clean Ir(111), surface Ir atom (bonded to 9 Ir, and to 2 C of the adsorbate; 0.2 Å above the adsorbate-free surface's top heavy atom; one of 2 alike) beside intact adsorbed pyrrole, 0.98 nm⁻² coverage by r2SCAN on r2SCAN+rVV10 geometries -> Bader charge of Ir (ground state) 0.05 e, Bader charge of Ir (with the core hole, counting its charge) -0.10 e